Calculated properties

As1 Cd2 F1 [#187] | PBEsol+D3(BJ) | electronic density of states near the Fermi level (within about 0.2 eV): 0.131 states/eV per atom
As1 Mg1 O6 V1 [#8], +1.5% strain applied along the [001] axis | PET-MAD-S 1.6 (machine-learned potential) | atomic volume: 12 A^3/atom